Simulation summary

TASK run on an O vacancy near the interface of orthorhombic HfO2(100) on amorphous Al2O3, 0.1 Å into the orthorhombic HfO2 from interface 2, at a site bonded to 1 Al + 2 Hf (remark: one site in one model; the same calculation in HSE06 missed its lab check) finished: position of the +2/0 level above the valence-band top of orthorhombic HfO2 = 3.77 eV
r2SCAN meta-GGA run on V_O carrying 2 extra H atoms near the amorphous SiO2/orthorhombic HfO2(100) interface, 0.3 Å deep in the o-phase HfO2, relative to interface 1 (remark: one site in one model; one charge is only metastable; the passivant doesn't stay bonded at the defect; includes a wider rearrangement of the stack; its depth differs with its charge; the same calculation in HSE06 missed its lab check) finished: position of the +3/+2 level above the valence-band top of orthorhombic HfO2 = -0.02 eV